We ran LDA on Eu₄Ag₃InAs₄ (space group P-6m2) and found that its formation energy is -0.8 eV per atom.
When CdSnSe₂ (space group P4mm) is calculated with MACE-MPA-0 (machine-learned potential) (remark: doubtful: it includes the strain energy of another functional's geometry), the formation energy is -0.3 eV per atom.